Simulation summary

We ran ωB97M-V/SMD//B3LYP-D4 on aqueous-phase Si–O bond scission in the SiO$_2$ cluster model Si(OH)F$_2$-OSiH$_3$ by HO$_2$⁻ without O–O cleavage in the anion (3 extra explicit H2O, [etchant] = 1 M, associative pathway) (remark: this method missed its lab check) and found that its overall free-energy barrier ΔG‡ (25 °C, largest climb from the reactants or any earlier minimum, even an off-pathway one) is 84.8 kJ mol⁻¹, its decadic logarithm of the Eyring–Polanyi rate per bond in s⁻¹ at 25 °C with etchant at 1 mol dm⁻³ is -2.1 and its log k$_2$ (Eyring, per bond, k$_2$ in M⁻¹ s⁻¹, 25 °C, infinite dilution) is 7.2.